DFT results

compound & space group & system & experiment & functional & remark & result \\
\hline
chalcopyrite CGSe & - & - & band gap = 1.6 eV & PBE0 & - & calculated smallest valence-to-conduction band gap at the same k-point 2.019 eV \\
monoclinic ZrAu2CuZn2 & C2/m & - & - & r2SCAN & - & volume 16.4 A^3/atom \\
rhombohedral ordered Ta0.6Nb0.4 & R-3m & - & - & PET-OMat-S (machine-learned potential) & - & lowest zone-center optical phonon frequency (negative if imaginary) 94.08 cm-1 \\
monoclinic ordered TiS1.25Se0.75 & Pm & - & - & optB88-vdW & - & electronic density of states near the Fermi level (within about 0.4 eV) 0.307 states/eV per atom \\
cubic Zr3As & Pm-3n & - & - & HSE06 & - & bulk modulus K 109 GPa \\
hexagonal Mg2CoSn & P6_3/mmc & -2% uniaxial strain along [11-20] & - & r2SCAN & - & volume 17.9 A^3/atom \\
tetragonal Hf2GaSb3 & P-4m2 & - & - & r2SCAN+SOC & - & heat of formation -0.51 eV atom⁻¹ \\
Ga6N2Sb3As & P1 & - & - & PET-OMAD-S (machine-learned potential) & - & volume 20.5 A^3/atom \\
hexagonal Zr3PtAl3Si2 & P-62m & - & - & LDA & - & electronic density of states near the Fermi level (within about 0.2 eV) 0.821 states/eV per atom \\
trigonal Ga2AlN2As & P3m1 & on the lattice of Ga2AlN2P & - & PBEsol & - & lowest zone-center optical phonon frequency (negative if imaginary) 58.45 cm-1 \\
orthorhombic Hf2ZrAlC4 & Pmmm & - & - & vdW-DF-C09 & - & electronic density of states near the Fermi level (within about 0.2 eV) 0.385 states/eV per atom \\
NiAs-type aluminum monophosphide & - & - & - & r2SCAN & - & electronic density of states near the Fermi level (within about 0.2 eV) 0.123 states/eV per atom \\
orthorhombic GaAl2BAs4 & Pmm2 & - & - & r2SCAN+rVV10 & - & calculated E_g 0.94 eV \\
CaZnGa6 & P4/mmm & - & - & WC & doubtful: it includes the strain energy of another functional's geometry & heat of formation -0.16 eV atom⁻¹ \\
monoclinic Na2PbGeTe3Se & Cm & - & - & PET-MAD-S 1.6 (machine-learned potential) & - & volume 30.3 A^3/atom \\
orthorhombic Ca2SnS3 & Immm & - & - & PET-OMAD-S (machine-learned potential) & - & G_H 33.93 GPa; Young's modulus (Voigt–Reuss–Hill average) 85.47 GPa; highest phonon frequency at q = 0 for the cell used in the calculation 245.2 cm-1; Poisson's ratio (Voigt–Reuss–Hill average) 0.260; aggregate compressional wave velocity V_P 5.426 km s⁻¹; shear sound speed (polycrystalline) 3.092 km s⁻¹ \\